Simulation summary

The (11-20) surface of CsPbBiCl6 (P312) (3.7 Å film) was studied in DFT-r2SCAN, where its calculated direct gap Eg,dir equals 3.534 eV.
A Si_Al center in K2AlH5 (P4/mmm) (1 in every 4 substituted) was studied in DFT-PBEsol (remark: doubtful), where its net μ_spin per cell equals 0.407 Bohr magnetons and its largest local spin magnetic moment μ_spin equals 0.015 Bohr magnetons.
Pt2BiSbAs2 (P21) was studied in DFT-r2SCAN, where its reflectance R at λ = 589 nm equals 55.98 %, its imaginary refractive index (589 nm) equals 3.078, its refractive index n (λ = 193 nm) equals 1.437 and its imaginary refractive index (193 nm) equals 2.317.
Ba2PtAl (R3m) was studied in DFT-r2SCAN, where its DOS near EF (about ±0.2 eV) equals 1.028 states/eV per atom.